The reaction H* + H* → H2(g) (recombinative desorption) at the two atoms of one dimer (C-H and C-H) on H-covered diamond(001)-2×1 (1.01 nm² cell) was studied in HSE06-D3(BJ)//r2SCAN+rVV10 (remark: r2SCAN+rVV10 missed its lab check on barriers; a spin crossing wasn't calculated; its electronic state is in doubt; the saddle may be that of another motion), where its activation barrier, largest rise from a minimum to a saddle equals 4.70 eV and its reverse activation energy, taken as the largest rise from a minimum to a saddle point equals 0.80 eV.

Within DFT-r2SCAN, a near-interface N vacancy complexed with 2 H atoms at Al2O3/Al0.25Ga0.75N(0001) (Al2O3/Al0.25Ga0.75N interface 1, gallium-polar (0001) orientation of the Al0.25Ga0.75N, 1.5 Å into the Al0.25Ga0.75N) (remark: one site in one model; shallow levels aren't counted; the passivant doesn't stay bonded at the defect; the defect moves or rebonds away from this site; its depth differs with its charge) is found to have a stable defect charge at EF − EV = 0, with EV that of Al0.25Ga0.75N of 5 e and a stable defect charge state at EF = EC of Al0.25Ga0.75N of -1 e.